{"formula": "V6RhPt", "sg": "No. 200", "case": "Co_Rh defect, 1 in every 4 substituted", "xc": "MS0", "electronic density of states near the Fermi level (within about 0.4 eV) [states/eV per atom]": 0.995}
{"formula": "Au5Ag7", "sg": "No. 25", "xc": "r2SCAN-L", "electronic density of states near the Fermi level (within about 0.4 eV) [states/eV per atom]": 0.268}
{"formula": "rock salt gallium monotelluride", "sg": "No. 225", "case": "Au_Ga defect, 1 in every 16 substituted", "xc": "r2SCAN+SOC", "electronic density of states near the Fermi level (within about 0.4 eV) [states/eV per atom]": 0.362}
{"formula": "Co2NiPd11Sb2", "sg": "No. 139", "xc": "r2SCAN meta-GGA", "remark": "doubtful: the run may have ended in a false, metastable or unconverged electronic or spin state", "electronic density of states near the Fermi level (within about 0.4 eV) [states/eV per atom]": 1.014, "spin polarisation of the electronic states near the Fermi level [%]": -66.07, "mixing enthalpy with respect to P4/mmm CoNi6Sb and P4/mmm CoPd6Sb [meV per atom]": 13.12}
{"formula": "Ti3Ni4", "sg": "No. 148", "case": "Lu_Ti defect, 1 in every 12 substituted", "xc": "SOGGA", "electronic density of states near the Fermi level (within about 0.4 eV) [states/eV per atom]": 0.854}
{"formula": "Ca8Pt5Au", "sg": "No. 82", "xc": "r2SCAN+SOC", "electronic density of states near the Fermi level (within about 0.4 eV) [states/eV per atom]": 0.412}
{"formula": "NaLiFe2P2", "sg": "P4mm", "case": "Sb substituting for P (site 2 of 2), 1 in 8", "xc": "HSE06 hybrid DFT", "remark": "doubtful: the cells may be in different spin or electronic states, so their differences needn't come from the stated change", "electronic density of states near the Fermi level (within about 0.4 eV) [states/eV per atom]": 0.212}
{"formula": "ScNi2P2", "sg": "No. 139", "case": "neutral V_Ni defect, 25 atoms per supercell", "xc": "vdW-DF2", "electronic density of states near the Fermi level (within about 0.4 eV) [states/eV per atom]": 0.364}
{"formula": "MoNi7", "sg": "No. 187", "xc": "DFT-LDA", "electronic density of states near the Fermi level (within about 0.4 eV) [states/eV per atom]": 1.423}
{"formula": "Mg2TiGa", "sg": "No. 123", "xc": "HSE03", "electronic density of states near the Fermi level (within about 0.4 eV) [states/eV per atom]": 0.465}
{"formula": "PdCuSn2", "sg": "No. 164", "xc": "DFT (PBEsol)", "electronic density of states near the Fermi level (within about 0.4 eV) [states/eV per atom]": 0.338}
{"formula": "Ti6PtGe2", "sg": "P-62m", "case": "neutral Pt-on-Ti antisite (13-fold site), 27-atom cell", "xc": "HSE12s", "electronic density of states near the Fermi level (within about 0.4 eV) [states/eV per atom]": 0.699}